Computed values

With optB88-vdW//rev-vdW-DF2, we obtain for a layer of O(ads) on Si-terminated C49-TiSi2(021) (axis convention a < c < b) (lateral cell area: 1.36 nm²) (remark: not checked against measurements; the surface itself rearranges; lies above a mixture of thinner and denser layers in rev-vdW-DF2) an E_f per adsorbate at 9.6 nm⁻² (average, referenced to O2(g)) of -3.72 eV and an E_f per adsorbate at 11.1 nm⁻² (average, referenced to O2(g)) of -3.72 eV. Calculations on an adlayer of CHC on Al/Sc-terminated Al3Sc(111) (1.16 nm² cell) with optB88-vdW//rev-vdW-DF2 (remark: not checked against measurements; the surface itself rearranges; may be far too high, as forms that rebuild the surface were set aside) yield a ΔE_f per adsorbate at 10.3 nm^-2 vs. CH4(g) and H2(g), mean of 3.50 eV. Calculations on Mo adlayer on the Si-terminated Mo3Si(110) surface (lateral cell area: 1.35 nm²) with rev-vdW-DF2 (remark: not checked against measurements; lies above a mixture of thinner and denser layers in rev-vdW-DF2) yield a mean formation energy per adsorbate under Mo-rich conditions (μ_Mo of the bulk solid) at 14.8 nm⁻² of 0.47 eV. Calculations on adsorbed layer of Al atoms on Mo(321) (lateral cell area: 1.11 nm²) with RPBE//rev-vdW-DF2 (remark: not checked against measurements) yield a mean formation energy per adsorbate under Al-rich conditions (μ_Al of the bulk solid) at 0.9 nm⁻² of -1.10 eV, a mean formation energy per adsorbate under Al-rich conditions (μ_Al of the bulk solid) at 5.4 nm⁻² of -1.34 eV, a mean formation energy per adsorbate under Al-rich conditions (μ_Al of the bulk solid) at 10.8 nm⁻² of -1.06 eV and a mean formation energy per adsorbate under Al-rich conditions (μ_Al of the bulk solid) at 16.2 nm⁻² of -0.73 eV. With r²SCAN+rVV10//rev-vdW-DF2, we obtain for CHC adsorbed on Ru(10-15) (lateral cell area: 1.35 nm²) (remark: at best metastable in rev-vdW-DF2) a ΔE_f per adsorbate at 10.3 nm^-2 vs. CH4(g) and H2(g), mean of 2.63 eV. With r²SCAN+rVV10//rev-vdW-DF2, we obtain for CH3C adsorbed on Co(0001) (lateral cell area: 0.85 nm²) (remark: not checked against measurements; a forced packing, past saturation; its magnetic state may differ from rev-vdW-DF2's) a ΔE_f per adsorbate at 11.8 nm^-2 vs. CH4(g) and H2(g), mean of 2.51 eV and a ΔE_f per adsorbate at 12.9 nm^-2 vs. CH4(g) and H2(g), mean of 3.05 eV. With r²SCAN+rVV10//rev-vdW-DF2, we obtain for an adlayer of atomic F on Rh(111) (1.01 nm² cell) (remark: at best metastable in rev-vdW-DF2; may be far too high, as forms that rebuild the surface were set aside; the slab's lower magnetic state isn't used) an E_f per adsorbate at 19.9 nm⁻² (average, referenced to F2(g)) of -1.73 eV. Calculations on adsorbed layer of N atoms on Ir(111) (lateral cell area: 1.03 nm²) with optB88-vdW//rev-vdW-DF2 yield an E_f per adsorbate at 13.6 nm⁻² (average, referenced to N2(g)) of 0.78 eV and an E_f per adsorbate at 15.5 nm⁻² (average, referenced to N2(g)) of 0.93 eV. With rev-vdW-DF2, we obtain for a C5H5 adsorbate layer on NiSi(111) terminated by both Ni and Si (lateral cell area: 1.54 nm²) (remark: not checked against measurements; the surface itself rearranges; lies above a mixture of thinner and denser layers in rev-vdW-DF2) a ΔE_f per adsorbate at 3.2 nm^-2 vs. CH4(g) and H2(g), mean of 4.85 eV. With RPBE//rev-vdW-DF2, we obtain for a layer of F adatoms on the N-terminated ε-TaN(10-11) surface (lateral cell area: 1.12 nm²) (remark: not checked against measurements; the surface itself rearranges; may be far too high, as forms that rebuild the surface were set aside) an E_f per adsorbate at 17.9 nm⁻² (average, referenced to F2(g)) of -3.44 eV. Calculations on an adlayer of atomic Si on Ni-terminated δ-Ni2Si(100) (axes b < a < c) (1.05 nm² cell) with r²SCAN+rVV10//rev-vdW-DF2 (remark: not checked against measurements; the surface itself rearranges) yield a ΔE_f per adsorbate at 19.1 nm^-2 vs. SiH4(g) and H2(g), mean of -0.24 eV. Calculations on SiCl(ads) on CoSi2(110), mixed Co–Si termination (lateral cell area: 1.21 nm²) with r²SCAN+rVV10//rev-vdW-DF2 (remark: not checked against measurements) yield a coverage-dependent average formation energy per adsorbate, θ = 0.8 nm⁻², relative to SiH4, HCl and H2 in the gas phase of -1.98 eV, a coverage-dependent average formation energy per adsorbate, θ = 6.6 nm⁻², relative to SiH4, HCl and H2 in the gas phase of -1.86 eV, a coverage-dependent average formation energy per adsorbate, θ = 7.4 nm⁻², relative to SiH4, HCl and H2 in the gas phase of -1.85 eV and a coverage-dependent average formation energy per adsorbate, θ = 9.9 nm⁻², relative to SiH4, HCl and H2 in the gas phase of -1.64 eV. Calculations on I/PtSi(011), Si-terminated, axes b < a < c (lateral cell area: 1.58 nm²) with RPBE//rev-vdW-DF2 (remark: not checked against measurements; lies above a mixture of thinner and denser layers in rev-vdW-DF2) yield an E_f per adsorbate at 8.9 nm⁻² (average, referenced to I2(g)) of -0.30 eV. With r²SCAN+rVV10//rev-vdW-DF2, we obtain for Cl adlayer on the Si-terminated NiSi2(111) surface (lateral cell area: 1.15 nm²) (remark: not checked against measurements; the surface itself rearranges; may be far too high, as forms that rebuild the surface were set aside) an E_f per adsorbate at 12.2 nm⁻² (average, referenced to Cl2(g)) of -1.61 eV and an E_f per adsorbate at 13.0 nm⁻² (average, referenced to Cl2(g)) of -1.43 eV. With optB88-vdW//rev-vdW-DF2, we obtain for Br/HfN(100) adlayer system with atomic Br on the mixed Hf/N termination (lateral cell area: 1.03 nm²) (remark: not checked against measurements; the surface itself rearranges; at best metastable in rev-vdW-DF2; a forced packing, past saturation; the program warned about an electronic state) an E_f per adsorbate at 10.7 nm⁻² (average, referenced to Br2(g)) of -1.89 eV. With rev-vdW-DF2, we obtain for a SiCl overlayer on the Si-terminated (011) face of IrSi (b < a < c axis setting) (lateral cell area: 1.57 nm²) (remark: not checked against measurements; at best metastable in rev-vdW-DF2) a coverage-dependent average formation energy per adsorbate, θ = 8.9 nm⁻², relative to SiH4, HCl and H2 in the gas phase of -1.58 eV.